rev-vdW-DF2 gives the band of the Si-O stretch of OH bonded to Hf and Si (one mode per cell) at the reacting site after the step O-HfCl3* + HCOOH → O-HfCl2(O2CH)* + HCl (earlier: HfCl4 binds at O-H and loses Cl as HCl) on (101) surface of α-cristobalite SiO2 with 4.9 Q³ silanols/nm² (simulation cell of 1.6 nm²) (remark: not checked against measurements; the product may have lower forms) an infrared intensity per cell for polarization perpendicular to the surface of 41 km/mol.